Calculated properties

AuFeI$_{4}$ [I$\bar{4}$], on the lattice of AgFeI4 by hybrid DFT (HSE06) => theoretical E$_{g}$ 1.34 eV